The 99Ru Mössbauer effect in tetragonal Ru2TaGe in I4/mmm was studied in r2SCAN, where its ruthenium isomer shift referenced to metallic ruthenium equals -0.40 mm/s, its Ru quadrupole interaction eQV_zz equals 0.26 mm/s, its principal EFG component V_zz at the Ru site equals 3.40 ×10²¹ V/m² and its EFG asymmetry parameter η at the Ru site equals 0.00.
The 99Ru Mössbauer effect in cubic Sc2RuRh in Fm-3m was studied in r2SCAN, where its ruthenium isomer shift referenced to metallic ruthenium equals -0.16 mm/s and its Ru quadrupole interaction eQV_zz equals 0.00 mm/s.
Within r2SCAN, the 99Ru Mössbauer effect in orthorhombic Nb12RuAu3 in Pmmm is found to have a ruthenium isomer shift referenced to metallic ruthenium of 0.15 mm/s, a Ru quadrupole interaction eQV_zz of 0.04 mm/s, a principal EFG component V_zz at the Ru site of 0.54 ×10²¹ V/m² and an EFG asymmetry parameter η at the Ru site of 0.24.
The 99Ru Mössbauer effect in tetragonal TiRuPtGa in I-4m2 was studied in r2SCAN, where its ruthenium isomer shift referenced to metallic ruthenium equals -0.40 mm/s, its Ru quadrupole interaction eQV_zz equals 0.31 mm/s, its principal EFG component V_zz at the Ru site equals 4.05 ×10²¹ V/m² and its EFG asymmetry parameter η at the Ru site equals 0.00.
The 99Ru Mössbauer spectrum of LaCrRuP2 in I-4m2 was studied in r2SCAN, where its ruthenium isomer shift referenced to metallic ruthenium equals -0.36 mm/s, its Ru quadrupole interaction eQV_zz equals 0.31 mm/s, its principal EFG component V_zz at the Ru site equals 3.94 ×10²¹ V/m² and its EFG asymmetry parameter η at the Ru site equals 0.00.
The 99Ru Mössbauer spectrum of Sr3Ru4O12 in I4/mmm was studied in r2SCAN, where its ruthenium isomer shift referenced to metallic ruthenium equals -0.19 mm/s and its Ru quadrupole interaction eQV_zz equals 0.08 mm/s.
Within r2SCAN, the 99Ru Mössbauer effect in orthorhombic La3RuSn2 in Pnma is found to have a ruthenium isomer shift referenced to metallic ruthenium of -0.19 mm/s, a Ru quadrupole interaction eQV_zz of 0.93 mm/s, a principal EFG component V_zz at the Ru site of 12.0 ×10²¹ V/m² and an EFG asymmetry parameter η at the Ru site of 0.86.
The 99Ru Mössbauer spectrum of LaRu2GeC in Cmcm was studied in r2SCAN, where its ruthenium isomer shift referenced to metallic ruthenium equals -0.24 mm/s, its Ru quadrupole interaction eQV_zz equals -0.47 mm/s, its principal EFG component V_zz at the Ru site equals -6.05 ×10²¹ V/m² and its EFG asymmetry parameter η at the Ru site equals 0.64.
The 99Ru Mössbauer effect in monoclinic Sr2LuRuO6 in P2_1/c was studied in r2SCAN, where its ruthenium isomer shift referenced to metallic ruthenium equals 0.07 mm/s, its Ru quadrupole interaction eQV_zz equals 0.03 mm/s, its principal EFG component V_zz at the Ru site equals 0.38 ×10²¹ V/m² and its EFG asymmetry parameter η at the Ru site equals 1.
Within r2SCAN, the 99Ru Mössbauer effect in trigonal AcRuTlH6 in P3m1 is found to have a ruthenium isomer shift referenced to metallic ruthenium of -0.22 mm/s, a Ru quadrupole interaction eQV_zz of -0.32 mm/s, a principal EFG component V_zz at the Ru site of -4.10 ×10²¹ V/m² and an EFG asymmetry parameter η at the Ru site of 0.00.
Within r2SCAN, the 99Ru Mössbauer effect in tetragonal Y3Ru2Ge in P4/mmm is found to have a ruthenium isomer shift referenced to metallic ruthenium of -0.20 mm/s, a Ru quadrupole interaction eQV_zz of 0.22 mm/s, a principal EFG component V_zz at the Ru site of 2.78 ×10²¹ V/m² and an EFG asymmetry parameter η at the Ru site of 0.00.
The 99Ru Mössbauer effect in triclinic C19H11NO2RuS in P-1 was studied in r2SCAN+rVV10, where its ruthenium isomer shift referenced to metallic ruthenium equals -0.09 mm/s, its Ru quadrupole interaction eQV_zz equals -1.38 mm/s, its principal EFG component V_zz at the Ru site equals -17.8 ×10²¹ V/m² and its EFG asymmetry parameter η at the Ru site equals 0.07.
The 99Ru Mössbauer effect in tetragonal Y4Ni3RuSi4 in P-4m2 was studied in r2SCAN, where its ruthenium isomer shift referenced to metallic ruthenium equals -0.19 mm/s, its Ru quadrupole interaction eQV_zz equals -0.36 mm/s, its principal EFG component V_zz at the Ru site equals -4.68 ×10²¹ V/m² and its EFG asymmetry parameter η at the Ru site equals 0.00.
Within r2SCAN+rVV10, the 99Ru Mössbauer effect in monoclinic C12H16Cl3N8Ru in C2/c is found to have a ruthenium isomer shift referenced to metallic ruthenium of -0.40 mm/s, a Ru quadrupole interaction eQV_zz of -2.07 mm/s, a principal EFG component V_zz at the Ru site of -26.8 ×10²¹ V/m² and an EFG asymmetry parameter η at the Ru site of 0.40.
Within r2SCAN, the 99Ru Mössbauer effect in trigonal K3Li2RuF9 in P-3m1 is found to have a ruthenium isomer shift referenced to metallic ruthenium of -0.32 mm/s, a Ru quadrupole interaction eQV_zz of -1.96 mm/s, a principal EFG component V_zz at the Ru site of -25.3 ×10²¹ V/m² and an EFG asymmetry parameter η at the Ru site of 0.00.
Within r2SCAN, the 99Ru Mössbauer spectrum of RhRuF6 in P312 is found to have a ruthenium isomer shift referenced to metallic ruthenium of -0.73 mm/s, a Ru quadrupole interaction eQV_zz of 1.42 mm/s, a principal EFG component V_zz at the Ru site of 18.4 ×10²¹ V/m² and an EFG asymmetry parameter η at the Ru site of 0.01.
Within r2SCAN, the 99Ru Mössbauer effect in tetragonal Y2RuAu in P4/mmm is found to have a ruthenium isomer shift referenced to metallic ruthenium of -0.11 mm/s, a Ru quadrupole interaction eQV_zz of 0.37 mm/s, a principal EFG component V_zz at the Ru site of 4.72 ×10²¹ V/m² and an EFG asymmetry parameter η at the Ru site of 0.00.
The 99Ru Mössbauer effect in tetragonal Ca2RuInN in P4/mmm was studied in r2SCAN, where its ruthenium isomer shift referenced to metallic ruthenium equals -0.14 mm/s, its Ru quadrupole interaction eQV_zz equals -1.13 mm/s, its principal EFG component V_zz at the Ru site equals -14.6 ×10²¹ V/m² and its EFG asymmetry parameter η at the Ru site equals 0.00.
Within r2SCAN, the 99Ru Mössbauer effect in tetragonal LuRu2Si2 in I4/mmm is found to have a ruthenium isomer shift referenced to metallic ruthenium of -0.29 mm/s, a Ru quadrupole interaction eQV_zz of 0.49 mm/s, a principal EFG component V_zz at the Ru site of 6.29 ×10²¹ V/m² and an EFG asymmetry parameter η at the Ru site of 0.00.
Within r2SCAN, the 99Ru Mössbauer spectrum of ZrRuB4 in Cmmm is found to have a ruthenium isomer shift referenced to metallic ruthenium of -0.26 mm/s, a Ru quadrupole interaction eQV_zz of 0.05 mm/s, a principal EFG component V_zz at the Ru site of 0.70 ×10²¹ V/m² and an EFG asymmetry parameter η at the Ru site of 0.12.
The 99Ru Mössbauer spectrum of LaRu2AlC in Cmcm was studied in r2SCAN, where its ruthenium isomer shift referenced to metallic ruthenium equals -0.07 mm/s, its Ru quadrupole interaction eQV_zz equals 0.24 mm/s, its principal EFG component V_zz at the Ru site equals 3.10 ×10²¹ V/m² and its EFG asymmetry parameter η at the Ru site equals 0.84.
Within r2SCAN, the 99Ru Mössbauer effect in tetragonal VWRu2 in P4/mmm is found to have a ruthenium isomer shift referenced to metallic ruthenium of 0.06 mm/s, a Ru quadrupole interaction eQV_zz of -0.09 mm/s, a principal EFG component V_zz at the Ru site of -1.22 ×10²¹ V/m² and an EFG asymmetry parameter η at the Ru site of 0.00.
The 99Ru Mössbauer effect in cubic LiGd2Ru in Fm-3m was studied in r2SCAN, where its ruthenium isomer shift referenced to metallic ruthenium equals 0.15 mm/s and its Ru quadrupole interaction eQV_zz equals 0.00 mm/s.
The 99Ru Mössbauer effect in cubic ScRuIrSi in F-43m was studied in r2SCAN, where its ruthenium isomer shift referenced to metallic ruthenium equals -0.57 mm/s and its Ru quadrupole interaction eQV_zz equals 0.00 mm/s.